{"formula": "AlGaIn2S6", "sg": "#15", "xc": "PBEsol", "compression modulus [GPa]": 32}
{"formula": "MoW", "sg": "#129", "xc": "N12", "theoretical band-gap energy [eV]": 0.00}
{"formula": "ThFr2I6", "sg": "#164", "case": "(10-10)-oriented surface, 7.3 Å thin film", "xc": "HSE06", "theoretical band-gap energy [eV]": 4.19}
{"formula": "Co4Ir6RuMo", "sg": "#2", "xc": "PBEsol", "crystallographic density Dx [g/cm^3]": 16.97, "average distance from each atom to its closest neighbor [angstrom]": 2.585, "unit-cell parameter a [angstrom]": 4.524, "b [angstrom]": 5.328, "unit-cell parameter c [angstrom]": 6.972, "average distance between Ru and its 12 nearest neighbours [angstrom]": 2.607}
{"formula": "Sn3AuSb", "sg": "#1", "case": "neutral Sn self-interstitial, 30-atom supercell, referenced to the pure elements", "xc": "PBEsol", "E_form [eV]": 1.31}
{"formula": "PbFAt", "sg": "#129", "case": "sheet, 1-layer", "xc": "r²SCAN+rVV10", "ionization potential [eV]": 6.17}
{"formula": "Bi2O2Te (bismuth oxytelluride)", "sg": "#139", "xc": "HSE06", "theoretical largest gap near EF [eV]": 0.283, "theoretical energy of the lowest unoccupied state relative to the highest occupied state [eV]": 0.283}
{"formula": "Ti3Ni4", "sg": "R-3", "case": "Pt substituting for Ti, 1 in 12", "xc": "HSE06", "N(E) within ~0.4 eV of EF [states/eV per atom]": 0.505}
{"formula": "BiAg4Sb", "sg": "#216", "xc": "r2SCAN", "N(E) within ~0.4 eV of EF [states/eV per atom]": 0.363}
{"formula": "AuBaGe", "sg": "#194", "case": "Zn incorporated on the Au sublattice, 1 out of 8", "xc": "r2SCAN", "unit-cell parameter a [angstrom]": 4.461, "unit-cell parameter c [angstrom]": 9.804, "average distance from the dopant site to its 3 nearest neighbors [angstrom]": 2.500, "lattice volume change on a per-atom basis [%]": -0.143}
{"formula": "Rh2CaSi2", "sg": "#139", "case": "(100)-oriented surface, 4.0 Å thin film", "xc": "rVV10", "remark": "doubtful", "N(E) within ~0.2 eV of EF [states/eV per atom]": 0.618}
{"formula": "AlZnDy", "sg": "#189", "xc": "PBEsol", "magnetic moment [μB/atom]": 1.61}
{"formula": "AgBa2LiP2", "sg": "#187", "case": "(11-20)-oriented surface, 6.7 Å thin film", "xc": "rev-vdW-DF2", "electron affinity (EA) [eV]": 2.61}
{"formula": "Cu2Ge", "sg": "#129", "xc": "SCAN+rVV10", "N(E) within ~0.4 eV of EF [states/eV per atom]": 0.324}
{"formula": "Hf2Ta2C3", "sg": "C2/m", "xc": "SCAN+rVV10", "remark": "doubtful: it includes the strain energy of another functional's geometry", "enthalpy of formation [eV atom⁻¹]": -0.87}
{"formula": "MoTi2Mg", "sg": "#123", "case": "(110)-oriented surface, 6.8 Å thin film", "xc": "r2SCAN", "average distance from each atom to its closest neighbor [angstrom]": 2.691, "slab thickness between the outermost nuclei [angstrom]": 4.613, "min. internuclear distance [angstrom]": 2.573}